Calculated properties

Ga2AlPAs2 [Imm2], (010) surface, 8.0 Å film by DFT (PBE) => E_vac − E_VBM 5.15 eV
layered hexagonal AlN [P63/mmc], (10-10) surface, 14.3 Å film by PBEsol+D3(BJ) => E_vac − E_VBM 4.64 eV; vs measured: AlN (P63mc): ionisation energy = 9.5 eV (air-exposed epitaxial film, unchanged after sputter and anneal, synchrotron ARUPS)
cadmium telluride (CdTe), (110) slab, thickness ≈ 9 Å, Se substituted for the outermost Te by HSE06@PBE => E_vac − E_VBM 5.90 eV
BiSb₃Te₆, isolated sheet by HSE06@PBE => E_vac − E_VBM 5.17 eV